Computed values

With optB88-vdW//rev-vdW-DF2, we obtain for the dissociation of adsorbed CH3C(CH)CH2 into adsorbed CH3C(CH)CH and H on the Al/Ir-terminated IrAl(110) surface (remark: not checked against measurements) a reaction energy at infinite separation of the adsorbed species of -0.25 eV.

Calculations on the reaction O-[C3H9Si]* + HfCp2Me2 → O-Hf(C5H5)2Me* + [C3H9Si]Me (HfCp2Me2 = bis(cyclopentadienyl)dimethylhafnium) at a full inhibitor layer of (dimethylamino)trimethylsilane (bound by SiMe3(NMe2) + H* → SiC3H9* + C2H7N; 2.8 per nm²), less one molecule per cell, on a-SiO2 slab with 4.1 surface OH per nm² (1.45 nm² cell) with r2SCAN+rVV10 (remark: not checked against measurements; one patch of a glass that a learned potential made; the separated products may be too high; the slab has a lower form) yield a net reaction energy with reactants and products at infinite separation of -0.74 eV.

Calculations on Ti(C2H4)F3(ads) → TiF3(ads) + C2H4(ads) on γ-TiAl(110) with Al termination with RPBE//rev-vdW-DF2 (remark: this method puts whole depositions too far uphill; may include the slab's own magnetism) yield a reaction energy at infinite separation of the adsorbed species of 0.85 eV.

Calculations on the reaction H* + H* → H2(g) (recombinative desorption) at the two atoms of one dimer (Ge-H and Ge-H) on otherwise clean Ge(001)-2×1 under −1.5% in-plane strain (2.48 nm² cell) with HSE06-D3(BJ)//r2SCAN+rVV10 (remark: not checked against measurements; other bonds change too; the surface rearranged as it relaxed) yield an energy of reaction to the separated products of 1.19 eV, a reaction energy to the adsorbed products, before desorption of 1.08 eV and an energy required to desorb the gaseous product of 0.10 eV.

With optB88-vdW//r2SCAN+rVV10, we obtain for the reaction O-H* + MoO2(acac)2 → O-MoO2(acac)* + Hacac (MoO2(acac)2 = bis(acetylacetonato)dioxomolybdenum) on a-Ta2O5 slab with 4.7 surface OH per nm² (1.27 nm² cell) (remark: not checked against measurements; one patch of a glass that a learned potential made; the slab has a lower form) a ΔE_rxn (separated reactants → adsorbed products) of -2.25 eV, a net reaction energy with reactants and products at infinite separation of -1.01 eV, an annealed-surface reaction energy, separated reactants to separated products of -1.37 eV and an energy of desorption of the volatile product of 1.24 eV.

Calculations on SiHF3* dissociation to SiF3* + H* at the (111) surface of molybdenum with r2SCAN+rVV10//rev-vdW-DF2 (remark: not checked against measurements) yield a reaction energy at infinite separation of the adsorbed species of -2.23 eV.

Calculations on the reaction Ru(EtCp)(NC4H4) → C11H12NRu* + H* (by C-H scission; Ru(EtCp)(NC4H4) = (ethylcyclopentadienyl)(pyrrolyl)ruthenium) on clean Cu(111) surface (0.88 nm² cell) with r2SCAN+rVV10 (remark: not checked against measurements) yield a reaction energy with the products still adsorbed and the surface annealed, referenced to the separated reactants of -1.42 eV.

Calculations on the reaction Mo((CH3)3CN)2(N(CH3)2)2* → Mo((CH3)3CN)2(CH3NCH2)(N(CH3)2)* + H* on Si-terminated Mo3Si(110) with RPBE//rev-vdW-DF2 (remark: this method puts whole depositions too far uphill) yield a reaction energy at infinite separation of the adsorbed species of 0.38 eV.

Calculations on the reaction WO2I* → WO2* + I* on Si-terminated tetragonal WSi2(112) with r2SCAN+rVV10//rev-vdW-DF2 (remark: this method puts whole depositions too far uphill; the surface itself rearranges) yield a reaction energy at infinite separation of the adsorbed species of 0.04 eV.

Calculations on the reaction CCHCHCHO* + O* → CCHCHCO* + OH* on the Ru(10-11) surface with RPBE//rev-vdW-DF2 (remark: not checked against measurements) yield a reaction energy at infinite separation of the adsorbed species of 0.23 eV.

With optB88-vdW//rev-vdW-DF2, we obtain for SiHCl* dissociation to SiCl* + H* over the Ru/Si-terminated CsCl-type RuSi(110) slab (remark: not checked against measurements) a reaction energy at infinite separation of the adsorbed species of 0.09 eV.

With r2SCAN+rVV10//rev-vdW-DF2, we obtain for the reaction Mo(N(CH3)2)4* → Mo(CH3NCH2)(N(CH3)2)3* + H* on Si-terminated hexagonal MoSi2(10-11) (remark: this method puts whole depositions too far uphill) a reaction energy at infinite separation of the adsorbed species of -0.62 eV.

With optB88-vdW//rev-vdW-DF2, we obtain for the reaction Ir(Me-amd)(CO)2* + O* → Ir(Me-amd)(CO)* + CO2* on Ir(111) (Me-amd: N,N'-dimethylacetamidinate) (remark: this method puts whole depositions too far uphill) a reaction energy at infinite separation of the adsorbed species of 0.39 eV.

Calculations on the reaction Rh(EtCp)(cod)* + O* → Rh(cod)* + cyclo[C(CH2CH3)(O)CHCHCHCH]* on Rh(211) (cod: 1,5-cyclooctadiene) with RPBE//rev-vdW-DF2 (remark: this method puts whole depositions too far uphill) yield a reaction energy at infinite separation of the adsorbed species of -1.32 eV.

With optB88-vdW//rev-vdW-DF2, we obtain for the NbI* + H* → Nb* + HI* step on the Si-terminated (10-12) facet of NbSi2 (remark: this method puts whole depositions too far uphill; the surface itself rearranges) a reaction energy at infinite separation of the adsorbed species of 2.42 eV.

Calculations on the elementary step CCO* + * → CO* + C* on Ni(111) with rev-vdW-DF2 (remark: not checked against measurements) yield a reaction energy at infinite separation of the adsorbed species of -0.28 eV.